RPBE on r2SCAN geometries predicts that one impact of a neutral 6.8 eV Xe atom on bare Pt(111) slab (incident axis tilted 30° from the surface normal, two top-layer Pt atoms 2.00 and 1.15 Å off axis, slab T = 0 K, at the time step of largest force on the projectile) (remark: not checked against measurements; one trajectory, not a mean) has a potential energy (relative to the slab at rest and the projectile far away) of 4.59 eV.
RPBE on r2SCAN geometries predicts that one impact of a neutral 25 eV Ar atom on Cl-terminated Si(100)-(2×1) (one Cl per dimer atom) (incident along the normal, aimed at a point 0.1 Å from the highest Si atom, on a line that passes 0.75 Å from Cl 1.9 Å above the top and 0.10 Å from Si at the top, slab at 0 K, at the moment of the greatest force on the projectile) (remark: not checked against measurements; one trajectory, not a mean) has a potential energy (relative to the slab at rest and the projectile far away) of 10.84 eV.
r2SCAN meta-GGA gives one impact of a neutral 5 eV H atom on bare monoclinic HfO2(-111) (incident along the normal, aimed at a point 0.1 Å from the highest Hf atom, on a line that passes 1.69 Å from O at the top and 0.10 Å from Hf 0.9 Å below the top, slab at 0 K, at the moment of the greatest force on the projectile) (remark: not checked against measurements; one trajectory, not a mean) a potential energy (relative to the slab at rest and the projectile far away) of 4.91 eV.
r2SCAN meta-GGA predicts that one impact of a neutral 25 eV Cl atom on bare W(110) slab (normal incidence, aimed 0.1 Å from the topmost W atom, impact parameters 0.10 Å to top-layer W and 1.48 Å to W lying 2.1 Å below the top, slab temperature 0 K, at maximum force on the projectile) (remark: not checked against measurements; one trajectory, not a mean) has a potential energy (relative to the slab at rest and the projectile far away) of 21.59 eV.